* SnPbTe2 [P4/mmm]: PBE0 (remark: doubtful: it includes the strain energy of another functional's geometry) mixing enthalpy with respect to Fm3̄m PbTe and Fm3̄m SnTe 15.18 meV atom⁻¹